Computed values

With r2SCAN+rVV10, we obtain for the antipolar Pbca phase of Hf0.5Zr0.5O2 with Si and Ce substituted on 6.25% and 6.25% of the cation sites, respectively (stress-free, one quasi-random Hf14Zr14Si2Ce2O64 cell) an effective coordination number of Si of 4.3, a mean bond length of Si of 1.720 Å, an effective coordination number of Hf of 6.7, a mean bond length of Hf of 2.132 Å, an effective coordination number of Zr of 6.7 and a mean bond length of Zr of 2.145 Å.
Calculations on P21/c Hf0.25Zr0.75O2 with 6.25% of the cations replaced by Si (stress-free, one quasi-random Zr23Hf7Si2O64 cell) with r2SCAN+rVV10 yield an effective coordination number of Si of 4.0, a mean bond length of Si of 1.668 Å, an effective coordination number of Zr of 6.5, a mean bond length of Zr of 2.131 Å, an effective coordination number of Hf of 6.6 and a mean bond length of Hf of 2.124 Å.